First-principles data

monoclinic HfO2 [P21/c], Nb on Hf's site next to a vacancy of O, on the O site with 4 Hf neighbours at a mean 2.20 Å, net spin 2 μB at charge -1 and 1 μB at charge -2 | DFT-r2SCAN (remark: such values missed their lab check) | relaxation energy (charge -1, from the geometry of charge -2): 0.76 eV | Huang Rhys factor (charge -1, from the geometry of charge -2): 21 | effective phonon energy (charge -1, along the -1/-2 configuration coordinate): 27 meV | effective phonon energy (charge -2, along the -1/-2 configuration coordinate): 26 meV
gaseous SnCl(OH)2⁻, singlet, anion of: chlorodihydroxotin | ωB97X-D3(BJ) | zero-point energy: 0.723 eV | lowest harmonic wavenumber: 98 cm-1 | highest harmonic wavenumber: 3878 cm-1
interstitial O in amorphous In-Ga-Zn oxide (In:Ga:Zn = 1:4:1), at a site where it rests at charge 0 as a peroxide ion, with O bonded to Ga at 1.96 Å, In at 2.28 Å, and O bonded to Ga at 1.97 Å, Ga at 2.11 Å | HSE06 (relaxed in HSE06) (remark: a learned potential made the glass; not checked against measurements, and a related check on crystals missed; one site in one model) | effective correlation energy U: -1.33 eV
a-Ga-Zn-O (cation ratio Ga:Zn = 1:1), 11 O atoms (those within 4 Å of the defect) at an O vacancy (charge +2; the missing O was bonded to 2 Ga and 2 Zn; nearest metals Ga at 2.5 Å, Zn at 2.6 Å, Zn at 3.0 Å, Ga at 3.1 Å and Zn at 3.1 Å) | DFT-r2SCAN (remark: not checked against measurements; a learned potential made the glass; without the cell's charged background, about 0.2 eV higher per unit of positive charge) | mean initial-state O 1s binding-energy shift (relative to the same atoms without the defect): 0.29 eV